Relaxed structures from a DFT study of interstitial N next to interstitial N in SiC (P63mc)

They can include metastable forms and reference structures, such as a clean host or a free molecule. Learned potentials proposed many of the starting structures, and made any amorphous part.

A periodic cell (C80N2Si80), relaxed in HSE06:
162
Lattice="-6.1457 10.6446 0 7.6821 -2.6612 -10.0564 -12.2914 -5.3223 0" pbc="T T T"
Si -1.543 -2.658 -10.052
Si -6.151 -0.005 -10.055
Si -3.099 5.302 -10.053
Si 1.512 -2.672 -10.046
Si -9.197 -0.054 -10.013
Si 6.14 -0.028 -10.045
Si -0.02 5.258 -10.011
Si 4.526 -2.721 -9.934
C -6.145 -5.326 -8.164
C -3.077 -5.321 -8.183
C -7.672 -2.67 -8.178
C -4.611 -2.662 -8.171
C -1.542 -2.656 -8.165
C 1.518 -2.662 -8.163
C -6.143 -0.003 -8.167
C -3.075 -0.001 -8.17
C -0.002 0.013 -8.174
C 3.078 0.001 -8.179
C -10.745 2.644 -8.183
C -7.687 2.665 -8.179
C -4.617 2.658 -8.17
C -1.558 2.677 -8.193
C 1.557 2.678 -8.205
C -6.154 5.324 -8.168
C -3.101 5.327 -8.174
C -0.012 5.317 -8.153
C 4.565 -2.687 -8.09
C -9.195 -0.01 -8.144
Si -4.608 -6.221 -7.554
Si 1.54 -0.884 -7.556
Si 0.008 1.821 -7.613
Si 3.078 1.778 -7.554
Si -1.556 4.462 -7.564
Si -6.143 -3.554 -7.539
Si -3.078 -3.549 -7.542
Si -0.014 -3.547 -7.534
Si -7.67 -0.897 -7.53
Si -4.608 -0.888 -7.535
Si -1.542 -0.882 -7.538
Si 4.604 -0.888 -7.531
Si -9.215 1.773 -7.539
Si -6.152 1.773 -7.543
Si -3.079 1.77 -7.547
Si -7.69 4.437 -7.547
Si -4.622 4.43 -7.539
Si 1.542 4.446 -7.546
Si -3.111 7.088 -7.501
Si -0.001 7.097 -7.534
C 0.019 1.889 -5.77
C -9.216 -3.529 -5.662
C -6.146 -3.543 -5.651
C 1.54 -0.866 -5.665
C -10.744 -0.838 -5.664
C -12.291 1.806 -5.65
C -3.058 1.78 -5.652
C -10.755 4.444 -5.661
C -7.682 4.442 -5.653
C -1.546 4.52 -5.706
C -7.687 -6.194 -5.648
C -3.072 -3.542 -5.65
C -7.673 -0.883 -5.643
C -4.597 -0.88 -5.638
C -1.522 -0.87 -5.628
C -9.21 1.794 -5.65
C -6.142 1.777 -5.65
C -4.61 4.434 -5.646
C -6.152 7.098 -5.643
C -3.103 7.115 -5.622
Si 0.021 0.122 -5.202
Si -1.525 2.76 -5.161
Si -10.733 -2.597 -5.057
Si -9.216 -5.301 -5.034
Si -6.145 -5.319 -5.033
Si -7.677 -2.653 -5.026
Si -4.61 -2.663 -5.029
Si -1.532 -2.666 -5.009
Si -12.284 0.042 -5.037
Si -9.204 0.027 -5.029
Si -6.14 0.003 -5.022
Si -3.056 0.008 -4.999
Si -10.75 2.678 -5.029
Si -7.674 2.67 -5.027
Si -4.599 2.656 -5.026
Si -9.221 5.322 -5.033
Si -6.145 5.32 -5.026
Si -3.08 5.34 -5.033
Si -4.635 8.005 -5.017
Si -1.548 7.999 -5.026
C 0.12 0.584 -3.432
C -1.402 2.88 -3.334
C -10.669 -2.507 -3.174
C -12.253 0.096 -3.152
C -3.044 5.307 -3.153
C -9.197 -5.305 -3.149
C -7.673 -2.653 -3.143
C -4.638 -2.706 -3.144
C -3.171 -0.097 -3.105
C -6.162 -0.004 -3.137
C -9.192 0.058 -3.146
C -4.578 2.628 -3.138
C -13.847 2.679 -3.14
C -10.75 2.685 -3.145
C -7.664 2.671 -3.141
C -12.296 5.313 -3.148
C -9.237 5.285 -3.148
C -6.13 5.297 -3.139
C -7.729 7.859 -3.126
C -4.613 7.96 -3.131
N -0.833 1.626 -2.896
Si -10.626 -4.26 -2.557
N -0.336 -0.449 -2.561
Si -7.666 -4.43 -2.515
Si -3.118 -1.878 -2.494
Si -6.148 -1.781 -2.513
Si -12.226 -1.664 -2.543
Si -9.168 -1.698 -2.519
Si -13.813 0.906 -2.519
Si -10.733 0.931 -2.516
Si -7.673 0.907 -2.512
Si -4.641 0.856 -2.487
Si -12.298 3.548 -2.515
Si -9.217 3.536 -2.515
Si -6.118 3.53 -2.513
Si -3.02 3.529 -2.546
Si -15.382 3.565 -2.501
Si -7.707 6.123 -2.512
Si -10.768 6.177 -2.517
Si -4.579 6.173 -2.517
Si -6.186 8.582 -2.375
Si -1.722 0.447 -2.153
C -10.776 -4.432 -0.668
C -12.308 -1.781 -0.647
C -9.218 -1.766 -0.625
C -6.155 -1.78 -0.623
C -13.827 0.885 -0.627
C -10.758 0.884 -0.623
C -7.69 0.886 -0.62
C -4.631 0.862 -0.595
C -15.377 3.542 -0.613
C -12.298 3.542 -0.622
C -9.225 3.532 -0.624
C -6.138 3.53 -0.625
C -3.056 3.515 -0.646
C -13.836 6.207 -0.624
C -10.771 6.194 -0.629
C -7.695 6.162 -0.622
C -4.586 6.176 -0.631
C -9.228 8.833 -0.595
C -6.149 8.724 -0.514
C -1.641 0.808 -0.403
Si -10.768 -2.661 -0.018
Si -7.692 -2.663 0.001
Si -12.297 -0.007 -0.004
Si -4.603 2.646 -0.006
Si -10.762 2.652 0
Si -7.684 2.656 -0.003
Si -15.383 5.323 -0.011
Si -12.305 5.313 0
Si -9.24 5.303 -0.01
Si -6.133 5.307 -0.019
Si -3.055 5.294 -0.011
Si -6.15 10.573 -0.037

A periodic cell (C80N2Si80), relaxed in HSE06:
162
Lattice="-6.1457 10.6446 0 7.6821 -2.6612 -10.0564 -12.2914 -5.3223 0" pbc="T T T"
Si -0.006 -5.325 -10.054
Si -4.612 -2.663 -10.052
Si -6.15 -0.004 -10.052
Si -4.621 2.65 -10.052
Si -3.097 5.3 -10.052
Si -1.541 -2.656 -10.046
Si 1.513 -2.674 -10.047
Si 4.54 -2.708 -9.963
Si -9.198 -0.052 -10.014
Si -3.078 -0.007 -10.048
Si -0.018 5.256 -10.013
C -6.142 -5.326 -8.173
C -3.072 -5.32 -8.175
C -7.671 -2.668 -8.177
C -4.608 -2.66 -8.166
C -1.54 -2.652 -8.158
C 1.522 -2.665 -8.167
C -6.141 -0.003 -8.165
C -3.071 0.001 -8.159
C 0.002 0.013 -8.171
C 3.082 0.003 -8.181
C -10.747 2.648 -8.196
C -7.684 2.664 -8.176
C -4.613 2.657 -8.166
C -1.554 2.675 -8.191
C 1.561 2.679 -8.206
C -6.151 5.323 -8.167
C -3.098 5.325 -8.176
C -0.008 5.316 -8.156
C 4.578 -2.681 -8.114
C -9.194 -0.009 -8.146
Si -4.606 -6.221 -7.557
Si 1.547 -0.887 -7.562
Si 0.013 1.822 -7.609
Si 3.079 1.779 -7.554
Si -1.552 4.46 -7.566
Si -6.142 -3.554 -7.541
Si -3.075 -3.547 -7.536
Si -0.01 -3.548 -7.532
Si -7.669 -0.896 -7.529
Si -4.606 -0.886 -7.526
Si -1.537 -0.879 -7.524
Si 4.609 -0.887 -7.537
Si -9.216 1.775 -7.544
Si -6.149 1.772 -7.539
Si -3.073 1.774 -7.532
Si -7.685 4.436 -7.542
Si -4.619 4.429 -7.536
Si 1.544 4.446 -7.547
Si -3.102 7.089 -7.514
Si 0.003 7.097 -7.542
C 0.031 1.889 -5.769
C -7.683 -6.196 -5.653
C -9.214 -3.53 -5.661
C -6.146 -3.546 -5.653
C 1.556 -0.878 -5.68
C -10.743 -0.838 -5.665
C -12.289 1.806 -5.655
C -9.21 1.794 -5.653
C -10.753 4.443 -5.663
C -7.679 4.44 -5.65
C -1.541 4.517 -5.716
C -3.07 -3.542 -5.646
C -7.673 -0.883 -5.642
C -4.593 -0.88 -5.634
C -1.508 -0.866 -5.609
C -6.14 1.776 -5.646
C -3.051 1.788 -5.631
C -4.608 4.433 -5.645
C -6.149 7.096 -5.642
C -3.096 7.112 -5.632
Si 0.052 0.115 -5.201
Si -10.732 -2.597 -5.059
Si -1.507 2.756 -5.13
Si -9.214 -5.304 -5.039
Si -6.145 -5.322 -5.035
Si -7.676 -2.655 -5.027
Si -4.611 -2.664 -5.028
Si -1.529 -2.666 -5.003
Si -12.288 0.04 -5.048
Si -9.205 0.028 -5.03
Si -6.138 0.001 -5.021
Si -3.046 0.013 -4.975
Si -10.75 2.677 -5.031
Si -7.673 2.669 -5.027
Si -4.596 2.656 -5.023
Si -9.22 5.321 -5.032
Si -6.142 5.318 -5.024
Si -3.072 5.335 -5.039
Si -4.628 8 -5.024
Si -1.546 7.998 -5.03
C 0.134 0.584 -3.429
N -1.083 1.464 -3.305
C -1.375 2.881 -3.296
C -9.212 -5.304 -3.152
C -10.672 -2.504 -3.167
C -12.265 0.094 -3.157
C -3.044 5.302 -3.154
C -7.679 -2.657 -3.143
C -4.656 -2.732 -3.145
C -3.244 -0.161 -3.091
C -6.181 -0.01 -3.136
C -9.201 0.057 -3.145
C -4.572 2.618 -3.134
C -13.852 2.678 -3.142
C -10.755 2.68 -3.145
C -7.664 2.668 -3.14
C -12.306 5.303 -3.149
C -9.242 5.277 -3.147
C -6.13 5.292 -3.138
C -7.736 7.848 -3.122
C -4.615 7.956 -3.136
N -0.35 -0.456 -2.583
Si -7.674 -4.434 -2.516
Si -10.629 -4.247 -2.543
Si -3.141 -1.912 -2.488
Si -6.154 -1.788 -2.513
Si -9.167 -1.697 -2.515
Si -12.206 -1.641 -2.523
Si -4.663 0.843 -2.482
Si -13.823 0.907 -2.517
Si -10.738 0.93 -2.515
Si -7.682 0.906 -2.51
Si -12.303 3.543 -2.513
Si -9.219 3.531 -2.513
Si -6.116 3.525 -2.512
Si -3.016 3.526 -2.539
Si -15.389 3.563 -2.502
Si -7.709 6.114 -2.51
Si -10.778 6.161 -2.516
Si -4.58 6.17 -2.519
Si -6.19 8.578 -2.381
Si -1.77 0.412 -2.228
C -10.771 -4.427 -0.66
C -12.291 -1.778 -0.632
C -9.214 -1.764 -0.62
C -6.154 -1.783 -0.624
C -13.826 0.884 -0.625
C -10.758 0.885 -0.62
C -7.689 0.886 -0.618
C -4.633 0.865 -0.595
C -15.377 3.542 -0.613
C -12.297 3.54 -0.619
C -9.225 3.53 -0.622
C -6.138 3.53 -0.624
C -3.059 3.524 -0.642
C -13.836 6.205 -0.623
C -10.771 6.191 -0.628
C -7.695 6.159 -0.621
C -4.587 6.178 -0.632
C -9.226 8.829 -0.594
C -1.623 0.836 -0.48
C -6.148 8.726 -0.52
Si -6.152 10.578 -0.055
Si -10.758 -2.659 -0.004
Si -4.603 2.648 -0.006
Si -1.541 2.644 0
Si -7.683 2.655 0
Si -15.38 5.322 -0.008
Si -9.239 5.3 -0.007
Si -6.132 5.307 -0.019
Si -3.058 5.299 -0.009

A periodic cell (C80N2Si80, charge -2), relaxed in HSE06:
162
Lattice="-6.1457 10.6446 0 7.6821 -2.6612 -10.0564 -12.2914 -5.3223 0" pbc="T T T"
Si -1.542 -2.665 -10.053
Si 1.548 2.644 -10.055
Si -3.066 5.321 -10.055
Si -3.092 -5.324 -10.021
Si -0.006 -5.317 -10.047
Si -4.614 -2.666 -10.048
Si -6.156 0.003 -10.043
Si -3.07 -0.003 -10.049
Si 0.016 -0.007 -10.043
Si 3.09 -0.02 -10.029
Si 6.145 -0.009 -10.049
Si 4.611 2.649 -10.05
Si -7.7 2.679 -10.031
Si -4.61 2.667 -10.04
Si -1.523 2.658 -10.048
Si 3.058 5.32 -10.041
C 4.506 -2.75 -8.333
C -10.652 2.569 -8.322
C -0.002 5.237 -8.274
C -6.144 -5.299 -8.2
C -7.682 -2.672 -8.166
C -4.611 -2.664 -8.166
C -1.546 -2.669 -8.17
C 1.525 -2.669 -8.168
C -9.216 -0.028 -8.158
C -6.151 -0.006 -8.161
C -3.075 -0.012 -8.168
C 0.009 -0.018 -8.165
C 3.11 -0.045 -8.153
C -1.537 2.636 -8.172
C 1.549 2.628 -8.176
C -4.61 2.653 -8.159
C -6.15 5.32 -8.164
C -3.081 5.296 -8.169
C -3.107 -5.35 -8.147
C -7.672 2.664 -8.149
Si -0.004 7.071 -7.703
Si -9.227 1.761 -7.561
Si -1.526 4.418 -7.566
Si 1.523 4.411 -7.565
Si -3.065 7.083 -7.57
Si -6.148 -3.571 -7.55
Si -3.084 -3.579 -7.541
Si -0.002 -3.548 -7.547
Si -7.691 -0.905 -7.539
Si -4.614 -0.897 -7.542
Si -1.533 -0.896 -7.545
Si 1.568 -0.891 -7.541
Si 3.084 1.725 -7.544
Si -6.15 1.774 -7.538
Si -3.073 1.761 -7.546
Si 0.006 1.758 -7.548
Si -7.71 4.446 -7.535
Si -4.612 4.431 -7.542
Si -4.746 -6.357 -7.44
Si 4.746 -1.039 -7.444
N -12.292 3.293 -6.758
N -12.316 1.2 -6.048
C -6.153 -3.512 -5.651
C -10.737 -0.955 -5.665
C -4.623 -0.881 -5.653
C -1.537 -0.871 -5.656
C -3.094 1.748 -5.658
C -0.004 1.762 -5.655
C -1.571 4.341 -5.665
C -4.591 4.449 -5.653
C -6.132 7.106 -5.653
C -7.791 -6.042 -5.552
C -9.236 -3.518 -5.648
C -3.044 -3.486 -5.649
C -7.702 -0.865 -5.648
C 1.525 -0.878 -5.642
C -9.255 1.813 -5.638
C -6.153 1.786 -5.647
C -7.662 4.46 -5.636
C -10.644 4.614 -5.553
C -3.031 7.126 -5.646
C -12.29 2.535 -5.544
Si -0.011 5.153 -5.087
Si -6.149 -5.272 -5
Si -9.283 -5.244 -4.985
Si -4.612 -2.651 -5.038
Si -7.696 -2.643 -5.031
Si -1.517 -2.634 -5.04
Si -9.254 0.018 -5.038
Si -6.16 0.008 -5.035
Si -3.086 -0.01 -5.037
Si -0.005 0.001 -5.034
Si -1.56 2.612 -5.036
Si 1.538 2.646 -5.035
Si -7.688 2.68 -5.028
Si -4.608 2.67 -5.038
Si -6.123 5.331 -5.031
Si -3.039 5.333 -5.04
Si -9.148 5.418 -4.989
Si -4.593 7.993 -5.034
Si -13.951 2.882 -4.883
Si -10.63 2.888 -4.885
C -4.616 -2.659 -3.153
C -10.766 -2.645 -3.151
C -12.297 0.034 -3.192
C -6.156 0.003 -3.154
C -3.08 -0.002 -3.158
C -4.605 2.668 -3.16
C -1.54 2.66 -3.153
C -7.672 7.986 -3.163
C -9.25 -5.292 -3.101
C -7.692 -2.651 -3.138
C -9.228 0.011 -3.147
C -0.002 0.007 -3.149
C -7.676 2.672 -3.135
C -12.294 5.345 -3.108
C -6.127 5.326 -3.146
C -3.064 5.328 -3.149
C -9.188 5.351 -3.105
C -4.603 7.989 -3.145
C -13.867 2.703 -3.04
C -10.719 2.704 -3.043
Si -10.769 -4.406 -2.5
Si -7.695 -4.422 -2.493
Si -12.298 -1.759 -2.523
Si -9.23 -1.765 -2.509
Si -6.149 -1.771 -2.515
Si -3.073 -1.784 -2.539
Si -13.834 0.903 -2.513
Si -10.754 0.903 -2.517
Si -7.687 0.893 -2.514
Si -4.62 0.894 -2.536
Si -1.541 0.888 -2.519
Si -6.132 3.55 -2.51
Si -3.071 3.549 -2.516
Si -15.399 3.582 -2.456
Si -12.293 3.576 -2.473
Si -9.184 3.578 -2.461
Si -10.745 6.219 -2.498
Si -7.657 6.215 -2.51
Si -4.597 6.215 -2.512
Si -6.143 8.869 -2.533
C -4.628 0.892 -0.669
C -9.218 8.839 -0.673
C -6.145 8.846 -0.667
C -10.751 -4.411 -0.641
C -12.296 -1.767 -0.636
C -9.228 -1.774 -0.618
C -6.146 -1.777 -0.622
C -13.827 0.888 -0.618
C -10.762 0.884 -0.623
C -7.686 0.883 -0.623
C -1.539 0.877 -0.646
C -9.201 3.548 -0.588
C -6.13 3.535 -0.622
C -3.072 3.543 -0.631
C -15.384 3.563 -0.58
C -12.294 3.555 -0.591
C -13.832 6.213 -0.603
C -10.749 6.205 -0.609
C -7.664 6.179 -0.645
C -4.6 6.206 -0.621
Si -3.104 -0.023 -0.071
Si 0.025 -0.019 -0.058
Si -6.141 0.001 0
Si -7.679 7.948 -0.049

A periodic cell (C80N2Si80), relaxed in DD-r2SCAN (15.1% exact exchange):
162
Lattice="-6.1389 10.6329 0 7.6736 -2.6582 -10.0476 -12.2778 -5.3164 0" pbc="T T T"
Si -0.009 -5.32 -10.046
Si -1.54 -2.657 -10.042
Si 1.512 -2.67 -10.037
Si -9.187 -0.055 -10.003
Si -6.143 -0.006 -10.045
Si -3.075 -0.01 -10.046
Si 6.134 -0.031 -10.037
Si -4.616 2.648 -10.046
Si -3.094 5.294 -10.043
Si -0.018 5.251 -10.002
Si 4.524 -2.718 -9.927
C -6.138 -5.322 -8.157
C -3.073 -5.317 -8.175
C -7.663 -2.668 -8.17
C -4.604 -2.66 -8.163
C -1.539 -2.654 -8.156
C 1.517 -2.661 -8.155
C -6.135 -0.004 -8.159
C -3.071 -0.002 -8.162
C -0.001 0.012 -8.166
C 3.075 0 -8.171
C -10.733 2.64 -8.172
C -7.678 2.66 -8.17
C -4.611 2.654 -8.162
C -1.555 2.672 -8.185
C 1.556 2.674 -8.196
C -6.146 5.317 -8.16
C -3.096 5.319 -8.166
C 4.562 -2.685 -8.085
C -9.184 -0.012 -8.136
C -0.011 5.31 -8.145
Si 0.008 1.818 -7.604
Si -1.553 4.456 -7.556
Si -4.602 -6.215 -7.546
Si -6.135 -3.552 -7.532
Si -3.073 -3.546 -7.534
Si -0.012 -3.544 -7.526
Si -7.661 -0.897 -7.522
Si -4.602 -0.888 -7.527
Si -1.539 -0.882 -7.53
Si 1.539 -0.884 -7.548
Si 4.6 -0.889 -7.523
Si -9.203 1.77 -7.531
Si -6.144 1.769 -7.535
Si -3.075 1.767 -7.54
Si 3.075 1.775 -7.546
Si -7.68 4.43 -7.539
Si -4.616 4.424 -7.531
Si 1.541 4.44 -7.538
Si -3.106 7.079 -7.495
Si -0.001 7.087 -7.526
C 0.019 1.887 -5.764
C -9.204 -3.526 -5.656
C 1.539 -0.865 -5.659
C -10.731 -0.839 -5.658
C -10.742 4.437 -5.655
C -1.543 4.514 -5.701
C -7.677 -6.189 -5.642
C -6.137 -3.541 -5.645
C -3.067 -3.54 -5.643
C -7.663 -0.883 -5.637
C -4.59 -0.88 -5.632
C -1.518 -0.87 -5.621
C -12.276 1.803 -5.644
C -9.199 1.79 -5.643
C -6.134 1.774 -5.644
C -3.054 1.778 -5.646
C -7.672 4.435 -5.647
C -4.604 4.428 -5.64
C -6.144 7.089 -5.636
C -3.099 7.107 -5.618
Si 0.023 0.122 -5.198
Si -1.522 2.756 -5.155
Si -10.719 -2.595 -5.051
Si -9.205 -5.297 -5.028
Si -6.137 -5.314 -5.027
Si -7.667 -2.652 -5.021
Si -4.604 -2.661 -5.023
Si -1.529 -2.665 -5.001
Si -12.27 0.041 -5.031
Si -9.193 0.026 -5.023
Si -6.131 0.002 -5.016
Si -3.05 0.008 -4.992
Si -10.737 2.674 -5.023
Si -7.665 2.666 -5.021
Si -4.593 2.652 -5.021
Si -9.21 5.315 -5.027
Si -6.137 5.313 -5.02
Si -3.075 5.334 -5.028
Si -4.629 7.995 -5.011
Si -1.545 7.99 -5.02
C 0.127 0.58 -3.432
C -1.404 2.882 -3.332
C -10.655 -2.507 -3.171
C -9.185 -5.301 -3.146
C -7.663 -2.651 -3.139
C -4.631 -2.703 -3.14
C -3.164 -0.096 -3.099
C -6.153 -0.005 -3.133
C -12.238 0.093 -3.148
C -9.181 0.056 -3.142
C -4.573 2.625 -3.134
C -13.83 2.675 -3.136
C -10.737 2.68 -3.141
C -7.655 2.666 -3.138
C -12.281 5.306 -3.144
C -9.226 5.277 -3.144
C -6.123 5.29 -3.135
C -3.041 5.302 -3.149
C -7.72 7.847 -3.121
C -4.608 7.95 -3.127
N -0.828 1.628 -2.89
Si -10.613 -4.258 -2.553
N -0.343 -0.456 -2.573
Si -7.657 -4.427 -2.512
Si -3.113 -1.876 -2.49
Si -6.141 -1.78 -2.509
Si -12.213 -1.667 -2.541
Si -9.158 -1.699 -2.517
Si -13.796 0.904 -2.515
Si -10.721 0.928 -2.513
Si -7.663 0.904 -2.508
Si -4.634 0.854 -2.484
Si -12.284 3.543 -2.512
Si -9.207 3.531 -2.512
Si -6.112 3.525 -2.51
Si -3.019 3.527 -2.542
Si -15.365 3.559 -2.497
Si -7.698 6.115 -2.508
Si -10.755 6.169 -2.513
Si -4.574 6.165 -2.513
Si -6.178 8.573 -2.373
Si -1.714 0.448 -2.156
C -10.763 -4.429 -0.667
C -12.293 -1.781 -0.645
C -9.207 -1.765 -0.624
C -6.148 -1.78 -0.621
C -13.81 0.882 -0.625
C -10.745 0.882 -0.621
C -7.68 0.883 -0.618
C -4.624 0.86 -0.594
C -15.359 3.536 -0.611
C -12.283 3.537 -0.62
C -9.214 3.527 -0.622
C -6.13 3.525 -0.624
C -3.052 3.51 -0.645
C -13.82 6.198 -0.622
C -10.758 6.186 -0.627
C -7.685 6.153 -0.62
C -4.58 6.167 -0.629
C -9.217 8.821 -0.593
C -6.141 8.714 -0.513
C -1.636 0.804 -0.407
Si -10.756 -2.66 -0.017
Si -12.282 -0.008 -0.003
Si -4.597 2.641 -0.005
Si -7.675 2.651 -0.002
Si -15.364 5.315 -0.01
Si -9.228 5.296 -0.009
Si -6.125 5.299 -0.017
Si -3.051 5.288 -0.01
Si -6.142 10.561 -0.03

A periodic cell (C80N2Si80, charge -2), relaxed in DD-r2SCAN (15.1% exact exchange):
162
Lattice="-6.1389 10.6329 0 7.6736 -2.6582 -10.0476 -12.2778 -5.3164 0" pbc="T T T"
Si -3.088 -5.32 -10.013
Si -0.006 -5.313 -10.038
Si -4.609 -2.665 -10.04
Si -1.54 -2.663 -10.045
Si -6.149 0.001 -10.034
Si -3.067 -0.004 -10.04
Si 0.016 -0.008 -10.035
Si 3.086 -0.022 -10.021
Si 6.138 -0.01 -10.041
Si 4.606 2.645 -10.041
Si -7.691 2.674 -10.023
Si -4.605 2.663 -10.031
Si -1.521 2.653 -10.04
Si 3.055 5.313 -10.033
C 4.5 -2.75 -8.326
C -10.639 2.564 -8.315
C -0.002 5.229 -8.267
C -6.137 -5.294 -8.194
C -7.673 -2.67 -8.16
C -4.606 -2.662 -8.16
C -1.544 -2.667 -8.164
C 1.523 -2.668 -8.162
C -9.206 -0.03 -8.152
C -6.145 -0.007 -8.154
C -3.072 -0.013 -8.161
C 0.008 -0.019 -8.159
C -4.605 2.649 -8.153
C -1.536 2.631 -8.166
C 1.547 2.623 -8.17
C -6.143 5.313 -8.158
C -3.078 5.289 -8.162
C -3.101 -5.344 -8.141
C 3.104 -0.045 -8.147
C -7.663 2.66 -8.143
Si -0.004 7.062 -7.693
Si -9.217 1.758 -7.556
Si -1.525 4.41 -7.56
Si 1.522 4.403 -7.559
Si -3.061 7.074 -7.564
Si -6.141 -3.569 -7.544
Si -3.081 -3.576 -7.535
Si -0.002 -3.545 -7.54
Si -7.683 -0.905 -7.532
Si -4.609 -0.898 -7.536
Si -1.532 -0.897 -7.539
Si 1.566 -0.892 -7.535
Si 3.08 1.722 -7.538
Si -6.144 1.771 -7.531
Si -3.07 1.757 -7.539
Si 0.006 1.754 -7.542
Si -7.701 4.439 -7.529
Si -4.606 4.425 -7.536
Si -4.744 -6.352 -7.433
Si 4.743 -1.04 -7.437
N -12.278 3.286 -6.757
N -12.3 1.194 -6.044
C -10.726 -0.956 -5.661
C -1.535 -0.872 -5.651
C -3.09 1.745 -5.653
C -0.004 1.759 -5.65
C -1.569 4.335 -5.66
C -9.225 -3.516 -5.643
C -6.146 -3.508 -5.646
C -3.041 -3.484 -5.644
C -7.693 -0.865 -5.644
C -4.618 -0.881 -5.648
C 1.523 -0.878 -5.637
C -9.245 1.81 -5.634
C -6.146 1.782 -5.642
C -4.587 4.442 -5.649
C -7.654 4.453 -5.632
C -6.125 7.097 -5.649
C -3.027 7.117 -5.641
C -7.781 -6.037 -5.546
C -12.276 2.53 -5.537
C -10.634 4.607 -5.546
Si -0.011 5.146 -5.084
Si -6.142 -5.264 -4.993
Si -9.27 -5.24 -4.982
Si -7.687 -2.641 -5.027
Si -4.607 -2.648 -5.033
Si -1.516 -2.633 -5.036
Si -9.244 0.017 -5.034
Si -6.153 0.006 -5.031
Si -3.082 -0.011 -5.033
Si -0.005 -0.001 -5.029
Si -1.559 2.608 -5.032
Si 1.536 2.641 -5.031
Si -7.679 2.676 -5.024
Si -4.603 2.666 -5.034
Si -6.117 5.324 -5.027
Si -3.036 5.325 -5.035
Si -9.14 5.41 -4.985
Si -4.588 7.982 -5.03
Si -13.934 2.877 -4.879
Si -10.62 2.883 -4.881
C -4.611 -2.658 -3.15
C -12.284 0.033 -3.191
C -6.149 0.001 -3.151
C -3.076 -0.003 -3.155
C -4.6 2.663 -3.157
C -1.538 2.655 -3.15
C -7.664 7.976 -3.16
C -9.24 -5.287 -3.098
C -10.754 -2.644 -3.148
C -7.684 -2.649 -3.136
C -9.218 0.009 -3.145
C -0.003 0.005 -3.147
C -7.668 2.668 -3.133
C -12.281 5.339 -3.104
C -9.178 5.344 -3.103
C -6.12 5.319 -3.144
C -3.061 5.32 -3.147
C -4.598 7.979 -3.143
C -13.851 2.699 -3.039
C -10.708 2.7 -3.042
Si -10.756 -4.403 -2.498
Si -7.687 -4.418 -2.49
Si -12.284 -1.759 -2.521
Si -9.22 -1.765 -2.508
Si -6.142 -1.77 -2.513
Si -3.069 -1.783 -2.537
Si -13.819 0.902 -2.512
Si -10.743 0.902 -2.516
Si -7.678 0.891 -2.513
Si -4.614 0.892 -2.533
Si -1.539 0.885 -2.517
Si -6.125 3.544 -2.509
Si -3.067 3.544 -2.514
Si -15.381 3.577 -2.455
Si -12.279 3.57 -2.47
Si -9.174 3.572 -2.46
Si -10.733 6.211 -2.496
Si -7.649 6.206 -2.508
Si -4.592 6.207 -2.51
Si -6.137 8.858 -2.53
C -4.622 0.889 -0.668
C -9.208 8.828 -0.672
C -6.138 8.834 -0.666
C -10.739 -4.408 -0.641
C -12.282 -1.766 -0.636
C -9.217 -1.774 -0.618
C -6.139 -1.776 -0.622
C -13.812 0.885 -0.619
C -10.75 0.882 -0.623
C -7.678 0.881 -0.623
C -1.537 0.874 -0.645
C -12.28 3.55 -0.591
C -9.192 3.542 -0.589
C -6.124 3.53 -0.622
C -3.069 3.538 -0.631
C -15.367 3.558 -0.581
C -13.816 6.205 -0.603
C -10.737 6.196 -0.609
C -7.656 6.171 -0.645
C -4.595 6.197 -0.621
Si -3.1 -0.025 -0.069
Si 0.025 -0.02 -0.056
Si -6.134 -0.001 0
Si -6.128 5.298 0
Si -7.671 7.937 -0.048
Si -10.736 7.972 0.001
